With r²SCAN + Boltzmann transport with a constant mean free path, we obtain for NaMo₆Se₈ (space group R3̄, rhombohedral) (r²SCAN geometry) (remark: this method missed its lab check) a low-field Hall coefficient R0 for H ∥ a at T = 295 K of 12.4 ×10⁻¹⁰ m³/C, a low-field ordinary Hall coefficient RH at 295 K for B ∥ c of 4.91 ×10⁻¹⁰ m³/C and an orientationally averaged weak-field ordinary Hall coefficient at 295 K of 9.89 ×10⁻¹⁰ m³/C.

With harmonic transition-state theory on r²SCAN+rVV10//rev-vdW-DF2, we obtain for the reaction ScCl* + H* → Sc* + HCl* on Sc/Si-terminated ScSi(010) (axes c < a < b) (remark: the same calculation in rev-vdW-DF2 missed its lab check on barriers; the program warned about an electronic state; freeing the products takes more than this barrier; probably too high; only an estimate, as no saddle converged; a reactant or product has no intact minimum) a 200 °C forward rate constant per site at unit coverages, log10(k/s⁻¹) of -20.0, a 300 °C forward rate constant per site at unit coverages, log10(k/s⁻¹) of -13.9 and a 400 °C forward rate constant per site at unit coverages, log10(k/s⁻¹) of -9.7.

Calculations on the gas-phase reaction MgCpH → MgCp + H with ωB97M(2)//PBE0-D3(BJ) (remark: not checked against measurements) yield a DH_298 (bond dissociation enthalpy) of 289.7 kJ/mol.

Calculations on an O atom (bonded to 4 Zn; 3.42 Å from the defect) at interstitial H (charge +1; as a hydroxyl; nearest metals Zn at 2.5 Å, Zn at 2.5 Å, Zn at 2.6 Å, Zn at 2.7 Å and Ga at 3.2 Å) in amorphous phase of In-Ga-Zn-O with 1:1:4 cation stoichiometry with r2SCAN meta-GGA (remark: such values missed their lab check; a learned potential made the glass) yield a ¹⁷O quadrupolar coupling constant C_Q of 2.46 MHz and a quadrupolar asymmetry of 0.88.